Computed values

formula; space group; theory; result
Si4Ge3C; P-43m, No. 215; PBEsol; "density ρ 3.964 g/cm^3; average nearest-neighbour interatomic distance 2.143 angstrom; a-axis lattice constant 5.234 angstrom; mean bond length at the C site for 4-fold coordination 2.010 angstrom; mean bond length at the Ge site for 4-fold coordination 2.364 angstrom"
full-Heusler HfPd2Ga; -; LDA; incompressibility 189 GPa